rev-vdW-DF2 predicts that the reaction H2* → 2 H* on Ru(10-15) precovered with 2.4 PhEt per nm² (1.69 nm² cell, PhEt: ethylbenzene) (remark: this method missed its lab check on clean surfaces' barriers; getting through the layer probably has a higher barrier; no saddle, as the path falls straight to the products) has an energy at the proposed path's maximum minus that of the non-interacting adsorbed products of 1.41 eV and an apparent activation energy along the proposed path, relative to the reactant in the gas phase of 0.08 eV.